DFT results

[HSE] bixbyite In2O3, N–Ge complex (N_O–Ge_In), most stable configuration of each charge state (remark: an unsure charge correction; its two charges lie on unlike sites or axes; not checked against measurements): pressure coefficient of the (+3/0) charge transition level with respect to the valence band edge = -28 meV/GPa, pressure coefficient of E_C − ε(+3/0) = 65 meV/GPa